| Compound | Theory | Binding energy [meV/Å²] | Spacing [Å] | Interface dipole [eV] |
|---|---|---|---|---|
| MoSeS/MoSeTe bilayer | r2SCAN+rVV10 | 17.8 | 3.65 | 0.166 |